Simulation summary

InMg₂PN₄ (space group Pmn2₁, no. 31) was studied in derived from the RPA on the volume (on r2SCAN's orbitals), where its density by the RPA equals 4.367 g/cm³.

AlFe₄Ge (space group C2/m, no. 12) was studied in derived from the RPA on the volume (on r2SCAN's orbitals), where its density by the RPA equals 7.09 g/cm³.